## polar o-ZrO₂ with 6.25% of the cations replaced by Lu and 1.56% of the O sites left vacant as compensation, (111) film at -2% biaxial strain, one quasi-random Zr30Lu2O63 cell, single domain, axis 1 the long one and 3 along the polarization as counted from fluorite
r2SCAN+rVV10 results
remark: not checked against measurements
piezoelectric tensor element e33: -1.94 C/m2
piezoelectric tensor element e31: -0.79 C/m2
piezoelectric tensor element e32: -1.92 C/m2
piezoelectric tensor element e15: -0.08 C/m2
piezoelectric tensor element e24: 0.77 C/m2

## Rh₂Si (space group Pnma, #62), (110) face, outer planes as cut: Rh/Rh/Rh/Si at depths of 0.0/0.2/0.6/0.8 Å, axes: 5.5 × 3.9 × 7.4 Å
r2SCAN+rVV10//rev-vdW-DF2 results
remark: not checked against measurements
surface formation energy (at mid-range chemical potentials): 2.9 J m⁻²

## amorphous HfO2 with 6.7 OH per nm², reaction O-H* + HfCp2Me2 → O-Hf(C5H5)2Me* + CH4 (HfCp2Me2 = bis(cyclopentadienyl)dimethylhafnium) at a full inhibitor layer of butanethiol (bound by BuSH + OH* → C4H9S* + H2O; 3.3 per nm²), 1.19 nm² cell, gas at 10 Pa
transition-state theory on rev-vdW-DF2//r2SCAN+rVV10 results
remark: not checked against measurements; a spectator ligand has slipped on or left its metal; a surface atom is drawn up, over an unknown barrier; an unconfirmed saddle; one patch of a glass that a learned potential made; the separated products may be too high; with estimated vibrations
log10(net TOF / s⁻¹) at 150 °C, without competing reactions: -22.5
log10(net TOF / s⁻¹) at 250 °C, without competing reactions: -18.7
log10(net TOF / s⁻¹) at 350 °C, without competing reactions: -16.1

## two-atom system of uncharged Be and P in free space, lowest electronic state found, spin-unrestricted
scalar-relativistic r2SCAN results
⟨S²⟩ at 0.7 Å: 0.76
⟨S²⟩ at 0.8 Å: 0.76
⟨S²⟩ at 0.9 Å: 0.76
⟨S²⟩ at 1 Å: 0.76
⟨S²⟩ at 1.1 Å: 0.76
⟨S²⟩ at 1.2 Å: 0.76

## Cl/Ru(0001) at a coverage of 5.3 atoms/nm², recoil ejection of Cl from the surface, kick along the outward normal to the Cl atom, which has 3 Cl-Ru bonds to the surface and is outermost, 0.76 nm² cell at 0 K, one trajectory after a recoil of 4.096 eV
r2SCAN molecular dynamics results
mag. moment on the Cl (atomic spheres, 12.92 fs): 0.00 μB
mag. moment on the Cl (atomic spheres, 24.19 fs): 0.00 μB
mag. moment on the Cl (atomic spheres, 40.5 fs): 0.00 μB
mag. moment on the Cl (atomic spheres, 57.36 fs): 0.00 μB
mag. moment on the Cl (atomic spheres, 82.33 fs): 0.32 μB

## bare, unpassivated amorphous InGaZnO₄, Xe atom (bonded to Zn of the surface) of reacted XeF2 (split into Xe (on Zn) and 2 × F (on Ga)), coverage 0.86 per nm²
PBEsol ΔSCF on r2SCAN+rVV10 geometries results
remark: its lab check passed, but had no case like this; one small patch, and a learned potential made the glass; other products may be lower
Xe 3d5/2 XPS peak position on a binding-energy scale zeroed at the adsorbate-free surface's vacuum level and calibrated with one measured line: 676.51 eV

## bare β-Si3N4(0001), C atom (in C4H11NSi; bonded to 2 H and Si, and to Si of the surface) of reacted SiMe3(NMe2) (split into C4H11NSi (on N and Si), H (on N) and CH3 (on Si)), coverage 0.67 per nm²
PBEsol ΔSCF on r2SCAN+rVV10 geometries results
remark: not checked against measurements; the surface is metastable, as it has a lower form; other products may be lower
C 1s core-level shift relative to C bonded to 3 H and one Si in gas-phase SiMe3(NMe2): -0.08 eV

## I-loss channel forming AlBrI⁻ in DEA to gaseous AlBrI₂
CCSD(T)//ωB97X-D3(BJ) results
remark: not checked against measurements
Eth (thermochemical, 0 K): 0.76 eV

## amorphous Al₂O₃ bearing 7.2 OH groups per square nanometer, Cl atom (bonded to Al; accepting 2 H bonds from O) of intact adsorbed AlMe2Cl, coverage 0.90 per nm²
PBEsol ΔSCF on r2SCAN+rVV10 geometries results
remark: its lab check passed, but had no case like this; one small patch, and a learned potential made the glass; the surface is metastable, as it has a lower form; a bond of the surface opens
Cl 2p3/2 XPS peak position on a binding-energy scale zeroed at the adsorbate-free surface's vacuum level and calibrated with one measured line: 203.95 eV

## zincblende GaAs (space group F4̄3m, #216), migration of the titanium interstitial, path: the lowest for long-range travel, charge +1
DFT-HSE06 results
remark: the same calculation in r2SCAN missed its lab check
minimum eigenvalue of ΔPij = Pij(saddle) − ⟨Pij(ground state)⟩, averaged over orientations, P being the elastic dipole tensor (positive for expansion): 2.2 eV
middle eigenvalue of ΔP = P_saddle − ⟨P_ground state⟩, with ⟨ ⟩ the average over orientations (positive for lattice expansion): 5.5 eV
largest principal value of the saddle-point elastic dipole tensor relative to the orientationally averaged ground-state dipole tensor (positive for lattice expansion): 7.9 eV

## gaseous InCl3(NCMe), name: (acetonitrile)trichloroindium
binary-encounter-Bethe (BEB) theory on Hartree-Fock orbitals with an ωB97M-V threshold results
remark: not checked against measurements
electron-impact TICS at 100 eV: 18.4 Å²
electron-impact TICS at 200 eV: 14.7 Å²
electron-impact TICS at 500 eV: 8.72 Å²
electron-impact TICS at 1000 eV: 5.32 Å²

## In-Ga-Zn oxide (amorphous, 4:2:3 metal atomic ratio), In atom (bonded to 5 O at 2.08 to 2.23 Å), defect-free, quenched sample 2
DFT-r2SCAN results
remark: such values missed their lab check, which had only other elements; a learned potential made the glass
nuclear quadrupole interaction constant C_Q(¹¹⁵In): -91 MHz
asymmetry parameter of the nuclear quadrupole interaction: 0.77